We ran r2SCAN and HSE06 on VKP2S7 (No. 5) and found that its ε_∞ is 4.66, its ionic contribution to the dielectric constant is 6.93, its refraction index is 2.16, its birefringence Δn is 0.451, its reflectance R (hν < E_g) is 0.135 and its electronic dipole polarizability is 35.0 Å³ per formula unit.